First-principles data

cubic Cu$_{2}$MgSn (No. 225) was studied in DFT (LDA), where its density of states N(E) averaged over approximately E$_{F}$ ± 0.2 eV equals 0.261 states/eV per atom and its average Fermi velocity equals 9.074 10⁵ m/s.
AlSc4Zr (P4/mmm) was studied in rMS-RPBEl, where its density of states N(E) averaged over approximately E$_{F}$ ± 0.2 eV equals 1.167 states/eV per atom.
monoclinic Ca$_{2}$Cu$_{3}$Ga (No. 8) was studied in PBEsol+D3(BJ), where its density of states N(E) averaged over approximately E$_{F}$ ± 0.2 eV equals 0.552 states/eV per atom.
tetragonal Mo$_{5}$Nb$_{3}$ (No. 123) (constrained to the Ta$_{5}$Nb$_{3}$ lattice) was studied in DFT-r2SCAN, where its density of states N(E) averaged over approximately E$_{F}$ ± 0.2 eV equals 0.533 states/eV per atom.
Within LDA (VWN), tetragonal CuPt$_{4}$ (No. 87) is found to have a density of states N(E) averaged over approximately E$_{F}$ ± 0.2 eV of 1.285 states/eV per atom.
Within DFT-HSE06, tetragonal AlSr$_{4}$Zn (No. 123) (constrained to the Ca$_{4}$ZnAl lattice) (remark: doubtful) is found to have a density of states N(E) averaged over approximately E$_{F}$ ± 0.2 eV of 0.447 states/eV per atom.
trigonal In$_{2}$S (No. 164) was studied in DFT-r2SCAN, where its density of states N(E) averaged over approximately E$_{F}$ ± 0.2 eV equals 0.282 states/eV per atom and its average Fermi velocity equals 8.086 10⁵ m/s.
tetragonal Si$_{2}$TaTi$_{2}$ (No. 127) was studied in DFT (LDA), where its density of states N(E) averaged over approximately E$_{F}$ ± 0.2 eV equals 0.427 states/eV per atom.
tetragonal CrWZr$_{4}$ (No. 123) (constrained to the Ta$_{4}$WCr lattice) was studied in LAK, where its density of states N(E) averaged over approximately E$_{F}$ ± 0.2 eV equals 1.054 states/eV per atom, its spin polarization near the Fermi level equals -8.30 % and its maximum site-projected spin moment equals 1.972 Bohr magnetons.
Within optB86b-vdW, Nb4GaSi (I422) is found to have a density of states N(E) averaged over approximately E$_{F}$ ± 0.2 eV of 0.682 states/eV per atom.
Within DFT-r2SCAN, hexagonal Cu$_{5}$Si (No. 189) ([11-20] axis strained uniaxially by -2%) is found to have a density of states N(E) averaged over approximately E$_{F}$ ± 0.2 eV of 0.289 states/eV per atom, an elastic strain energy of 1.765 meV per atom and a stress along the uniaxial loading direction (positive for tension) of -1.863 GPa.
Within optB88-vdW, cubic CdKNaSn (No. 216) is found to have a density of states N(E) averaged over approximately E$_{F}$ ± 0.2 eV of 0.162 states/eV per atom and an average Fermi velocity of 5.359 10⁵ m/s.